First-principles data

When a neutral As vacancy (site 1 of 2) in Mg6As2BiSb [C2] (30-atom cell) is calculated with DFT (PBE) (remark: doubtful: the moment doesn't fit the electron count, so bands are partly filled on this k-mesh), the net spin moment of the cell is 0.778 μB and the largest spin moment on one atom is 0.042 μB.

When zinc replacing aluminum in LuGa$_2$AlO$_6$ [R3] (1-in-4 replacement) is calculated with DFT (r2SCAN), the net spin moment of the cell is 1 μB and the largest spin moment on one atom is 0.114 μB.

When a neutral vacant titanium site (site 1 of 2) in HfZrTi$_2$O$_8$ [Cm] (36 atoms per supercell) is calculated with DFT (r2SCAN), the net spin moment of the cell is 4 μB and the largest spin moment on one atom is 1.200 μB.

We ran DFT (r2SCAN) on scandium replacing hafnium (site 1 of 2) in Hf$_3$ZrO$_8$ [Amm2] (1-in-6 replacement) and found that its net spin moment of the cell is 0.999 μB and its largest spin moment on one atom is 0.183 μB.

We ran DFT (PBE) on a neutral vacant scandium site in Sc$_2$O$_2$Se [I4/mmm] (45 atoms per supercell) (remark: doubtful) and found that its net spin moment of the cell is 0.138 μB and its largest spin moment on one atom is 0.025 μB.

When copper replacing zinc in a sheet of zinc thiogallate (1-in-4 replacement) is calculated with PBE+D3 (remark: doubtful: the moment doesn't fit the electron count, so bands are partly filled on this k-mesh), the net spin moment of the cell is 0.778 μB and the largest spin moment on one atom is 0.246 μB.

When lead replacing gallium in 2H-gallium arsenide (1-in-24 replacement) is calculated with DFT (PBEsol) (remark: doubtful), the net spin moment of the cell is 0.232 μB and the largest spin moment on one atom is 0.021 μB.

We ran DFT (r2SCAN) on the neutral hydrogen interstitial in LaGaSc$_2$O$_6$ [R3] (40 atoms per supercell) and found that its net spin moment of the cell is 1 μB and its largest spin moment on one atom is 0.144 μB.

We ran DFT (PBE) on a neutral vacant gallium site (site 3 of 3) in a sheet of gallium telluride (36 atoms per supercell) (remark: doubtful) and found that its net spin moment of the cell is 0.229 μB and its largest spin moment on one atom is 0.030 μB.

We ran PBE+D3(BJ) on a neutral vacant lead site in MgPbI$_4$ [P-3m1] (24 atoms per supercell) (remark: doubtful) and found that its net spin moment of the cell is 0.107 μB and its largest spin moment on one atom is 0.008 μB.

We ran DFT-LDA on a neutral vacant zirconium site in ZrTi$_3$O$_8$ [Cmmm] (48 atoms per supercell) (remark: doubtful: the moment doesn't fit the electron count, so bands are partly filled on this k-mesh) and found that its net spin moment of the cell is 2.741 μB and its largest spin moment on one atom is 0.248 μB.

When a neutral vacant silicon site (site 1 of 2) in GeSi$_2$N$_4$ [Cc] (28 atoms per supercell) is calculated with DFT (PBE), the net spin moment of the cell is 3.999 μB and the largest spin moment on one atom is 0.276 μB.

When germanium replacing boron in a sheet of boron nitride (1-in-16 replacement) is calculated with DFT (r2SCAN), the net spin moment of the cell is 1 μB and the largest spin moment on one atom is 0.311 μB.

When tungsten replacing molybdenum in molybdenum trifluoride [R-3c] (1-in-8 replacement) is calculated with DFT (PBEsol), the net spin moment of the cell is 0.000 μB and the largest spin moment on one atom is 2.302 μB.

We ran DFT-LDA on a neutral Mg vacancy (site 3 of 4) in MgZnO2 [P3m1] (48-atom cell) (remark: doubtful: the moment doesn't fit the electron count, so bands are partly filled on this k-mesh) and found that its net spin moment of the cell is 1.673 μB and its largest spin moment on one atom is 0.334 μB.

We ran DFT (PBE) on a neutral Mg-on-K antisite in K2MgZnF6 [Fm-3m] (30-atom cell) (remark: doubtful) and found that its net spin moment of the cell is 0.125 μB and its largest spin moment on one atom is 0.010 μB.

When thallium replacing mercury in MgHgSeTe [R3m] (14.3% Tl substitution) is calculated with DFT (PBEsol) (remark: doubtful: the moment doesn't fit the electron count, so bands are partly filled on this k-mesh), the net spin moment of the cell is 0.557 μB and the largest spin moment on one atom is 0.080 μB.

When a neutral Mg vacancy (site 1 of 2) in Mg3ZnO4 [R-3m] (32-atom cell) is calculated with PBE+D3(BJ), the net spin moment of the cell is 2 μB and the largest spin moment on one atom is 0.300 μB.

When a neutral vacant hafnium site in a sheet of Hf$_2$ZrS$_6$ (36 atoms per supercell) is calculated with DFT (PBE) (remark: doubtful: the moment doesn't fit the electron count, so bands are partly filled on this k-mesh), the net spin moment of the cell is 3 μB and the largest spin moment on one atom is 0.483 μB.

When gallium replacing zinc in wurtzite zinc telluride [P6$_3$mc] (+1% equibiaxial strain parallel to (0001), Ga doping level 5.56%) is calculated with PBEsol+D3(BJ) (remark: doubtful), the net spin moment of the cell is 0.242 μB and the largest spin moment on one atom is 0.052 μB.

We ran HSEsol on carbon replacing nitrogen (site 2 of 2) in ScAl$_5$N$_6$ [C2/m] (1-in-18 replacement) (remark: doubtful) and found that its net spin moment of the cell is 0.998 μB.

When N substituting for O (site 3 of 4) in CuGaW2O8 [P2] (3.12% N) is calculated with r2SCAN+D3(BJ), the net spin moment of the cell is 1 μB and the largest spin moment on one atom is 0.313 μB.

We ran PBE0 on the neutral hydrogen interstitial in La$_4$Ti$_3$O$_{12}$ [R-3] (38 atoms per supercell) and found that its net spin moment of the cell is 1 μB and its largest spin moment on one atom is 0.254 μB.

When neutral selenium on the tungsten site (next to 6 S) in WMoS$_2$Se$_2$ [P3m1] (36 atoms per supercell) is calculated with DFT (PBE), the net spin moment of the cell is 0.000 μB and the largest spin moment on one atom is 0.000 μB.

When C substituting for N (next to 1 Al and 3 In) in InAl2N3 [P63mc] (1 in 18) is calculated with DFT (PBEsol) (remark: doubtful), the net spin moment of the cell is 0.119 μB and the largest spin moment on one atom is 0.031 μB.

We ran LAK on a neutral vacant cadmium site in cadmoselite (cadmium selenide) (36 atoms per supercell) (remark: doubtful: the moment doesn't fit the electron count, so bands are partly filled on this k-mesh) and found that its net spin moment of the cell is 1.25 μB and its largest spin moment on one atom is 0.191 μB.

When Pb substituting for Y in ScYAlN3 [P3m1] (1 in 4) is calculated with DFT (PBE) (remark: doubtful: the moment doesn't fit the electron count, so bands are partly filled on this k-mesh), the net spin moment of the cell is 0.567 μB and the largest spin moment on one atom is 0.101 μB.

We ran DFT (PBE) on niobium replacing tin in Na$_6$Sn$_2$S$_7$ [C2/c] (1-in-4 replacement) and found that its net spin moment of the cell is 0.996 μB and its largest spin moment on one atom is 0.462 μB.

We ran hybrid DFT (HSE06) on a neutral vacant sulfur site in a sheet of titanium disulfide (48 atoms per supercell) (remark: doubtful) and found that its net spin moment of the cell is 2 μB.

We ran DFT (PBE) on C substituting for N in wurtzite AlN [P63mc] (1 in 24) and found that its net spin moment of the cell is 1 μB and its largest spin moment on one atom is 0.328 μB.

When a neutral vacant aluminum site (site 2 of 2) in MnZnAl$_4$Te$_8$ [P1] (28 atoms per supercell) is calculated with DFT-LDA, the net spin moment of the cell is 7 μB and the largest spin moment on one atom is 4.094 μB.

When Si substituting for As in HZn2AsO5 [P-1] (1 in 4) is calculated with PW91 (remark: doubtful), the net spin moment of the cell is 0.927 μB.